Computed values

According to GFN1-xTB (tight binding), W4S7Se (P3m1, No. 156) (-3% uniaxial strain along [11-20], other dimensions held) (remark: doubtful: it relaxed to a cell whose proportions differ from the given one's by over 8%) has an electron effective mass of 0.98 electron masses.